## Ti_Si near the Si4O5N2/Si(001) interface, at a depth of 1.5 Å in amorphous Si4O5N2 from interface 2, with 1 N and 3 O nearest neighbors
HISS results
remark: one site in one model; shallow levels aren't counted
stable defect charge state q from VBM to CBM of Si: 0.00 e

## V_O + F near the HfO2/Si(001) interface, 6.5 Å into amorphous HfO2 from interface 1, the upper Si(001) face against HfO2
r²SCAN results
remark: one site in one model; shallow levels aren't counted
stable defect charge state q from VBM to CBM of Si: 1 e

## an O vacancy with added H and Cl near the interface of SiO2 on Si(001) (model 2), 0.8 Å into the Si from interface 1
TASK results
remark: one site in one model; shallow levels aren't counted
stable defect charge state q from VBM to CBM of Si: 0.00 e

## O interstitial near the interfaces of a HfO2/SiO2/Si(110) gate stack, defect 1.1 Å deep in amorphous SiO2 from its interface (no. 1) with the top surface of (110)-oriented Si, bonding to 2 Si at net charge 0 and 2 Si at -2
HSE results
remark: one site in one model; shallow levels aren't counted; the defect moves or rebonds away from this site
stable defect charge state q from VBM to CBM of Si: 0.00 e

## oxygen vacancy with added NH near the interface of Al2O3 on silicon(001), 0.2 Å into amorphous Al2O3 from interface 1, the upper Si(001) face against Al2O3
r²SCAN results
remark: one site in one model; shallow levels aren't counted
stable defect charge state q from VBM to CBM of Si: 0.00 e

## O interstitial near the interfaces of a Hf0.5Zr0.5O2/SiO2/Si(001) gate stack, 1.5 Å into the amorphous SiO2 from interface 2, the first interface of SiO2 with Hf0.5Zr0.5O2, bonded to 1 O + 1 Si at charge 0, bonded to 2 Si at charge -2
r²SCAN results
remark: one site in one model; shallow levels aren't counted
stable defect charge state q from VBM to CBM of Si: -2 e